First-principles data

Crystal, Case, Theory, Formation enthalpy [eV]
romarchite (stannous oxide), "neutral V_Sn center, 32-atom cell, O-rich growth conditions", rev-vdW-DF2, -0.62